transition-state theory on HSE06-D3(BJ)//r2SCAN+rVV10 (no better than guessing on published processes) gives the initial uptake of PH3 with no inhibitor on bare Si(100) in the p(2×2) buckled-dimer reconstruction relative to OH-terminated amorphous Al2O3 (7.2 groups/nm²) (precursor at 10 Pa) (remark: r2SCAN+rVV10 missed its lab check on sticking probabilities; first steps on ideal surfaces, not a film's selectivity; one patch of a glass that a learned potential made; the limits are for a further step that takes 1 s or no time; the slab has a lower form; this approach missed its lab check on selectivity; uptake on bare Si may be too low) a lower limit of log10 of the uptake rate on bare Si over that on Al2O3 (400 °C) of 8.4, a lower limit of log10 of the uptake rate on bare Si over that on Al2O3 (500 °C) of 6.0, a lower limit of log10 of the uptake rate on bare Si over that on Al2O3 (600 °C) of 3.7, a upper limit of log10 of the uptake rate on bare Si over that on Al2O3 (400 °C) of 16.4, a upper limit of log10 of the uptake rate on bare Si over that on Al2O3 (500 °C) of 15.9 and a upper limit of log10 of the uptake rate on bare Si over that on Al2O3 (600 °C) of 14.5.